Calculated properties

r2SCAN+D4 gives SiBr2 (space group R-3, #148) a theoretical E_gap of 2.72 eV. DFT-HSE06 gives TaWB2O8 (space group I-4m2, #119) a theoretical E_gap of 2.43 eV. DFT-r2SCAN gives MgW3H2 (space group C2/m) a theoretical E_gap of 0.00 eV. DFT-PBE gives Ta4Cu3Be2Al3 (space group Amm2, #38) a theoretical E_gap of 0.00 eV. r2SCAN+rVV10 gives Al5S2Cl (space group P3m1, #156) a theoretical E_gap of 0.00 eV. DFT-HSE06 predicts that Cu2BeGeTe4 (space group I-4, #82) has a theoretical E_gap of 0.68 eV. Experiment gives MgCl2 (R-3m) a band gap of 9.2 eV. QSGW predicts that β-MgCl2 (space group P-3m1, #164) has a theoretical E_gap of 9.67 eV. DFT-r2SCAN gives LiCr2O4 (space group P21/c, #14) a theoretical E_gap of 0.00 eV. DFT-HSE06 predicts that Cs2GaF5 (space group P4/mmm, #123) has a theoretical E_gap of 7.61 eV. DFT-HSE06 predicts that Li2SrCaN2 (space group P-4m2, #115) has a theoretical E_gap of 1.69 eV. DD-r2SCANH predicts that Be(BF4)2 (space group P4/ncc, #130) has a theoretical E_gap of 15.95 eV. DFT-HSE06 gives K2BiBS4 (space group P21/m, #11) a theoretical E_gap of 2.63 eV. DFT-HSE06 predicts that Li2SiN2 (space group Pna21) has a theoretical E_gap of 5.71 eV. DD-r2SCANH with spin-orbit coupling gives vacancy-ordered double perovskite Cs2SnBr6 (space group Fm-3m, #225) a theoretical E_gap of 3.48 eV. r2SCAN+rVV10 gives Na2PdBr6 (space group R-3, #148) a theoretical E_gap of 1.14 eV. DFT-PBE predicts that MgZr3Cu4 (space group R-3m, #166) has a theoretical E_gap of 0.00 eV. When In0.5Ga0.5P (R3m) is measured, the band gap is 1.85 eV (CuPt-ordered, 298 K, ordered alloy, smallest gap observed). HSEsol predicts that CuPt-type In0.5Ga0.5P has a theoretical E_gap of 1.53 eV. DFT-PBE predicts that In2Mo3O12 (space group R3, #146) has a theoretical E_gap of 3.69 eV. DFT-PBE predicts that Ta4WSiB2 (space group I4/mcm, #140) has a theoretical E_gap of 0.00 eV. r2SCAN+rVV10 predicts that Cs2TeAt6 (space group Fm-3m, #225) has a theoretical E_gap of 0.76 eV. DFT-r2SCAN predicts that CsFePO4 (space group Pnma) has a theoretical E_gap of 0.91 eV. DFT-r2SCAN predicts that LuCl2 (space group P42/mnm, #136) has a theoretical E_gap of 0.00 eV. DFT-PBEsol predicts that SmSbTe (space group P4/nmm, #129) (remark: 4f levels left out) has a theoretical E_gap of 0.00 eV. DFT-r2SCAN predicts that CaUO4 (space group R-3m) has a theoretical E_gap of 2.51 eV. DFT-HSE06 gives Ac3AlO6 (space group Cmc21, #36) a theoretical E_gap of 5.18 eV. Experimentally, ZnSiP2 (I-42d) has a band gap of 2.13 eV (77 K, pseudodirect or indirect, weak, E perpendicular to c, possibly defect-related, absorption). DFT-r2SCAN gives chalcopyrite-type ZnSiP2 a theoretical E_gap of 1.55 eV. r2SCAN+rVV10 gives Na3Cu8Se8 (space group P4/mmm, #123) a theoretical E_gap of 0.00 eV. DFT-r2SCAN predicts that LiInSi2O6 pyroxene has a theoretical E_gap of 4.58 eV. DFT-HSE06 gives Li6Hg2S5 (space group C2/m, #12) a theoretical E_gap of 3.63 eV. DFT-HSE06 gives Pb2AlO2(AsO4) (space group Pmn21, #31) a theoretical E_gap of 4.08 eV. DFT-HSE06 gives InAlAs2 (space group Pmc21) a theoretical E_gap of 1.56 eV. DFT-r2SCAN gives Pb2CdTeO6 (space group C2/c, #15) a theoretical E_gap of 2.47 eV.